Simulation summary

* Tm3Ni2Zn [Fd-3m]: DFT-PBE mean atomic volume 19 Å3/atom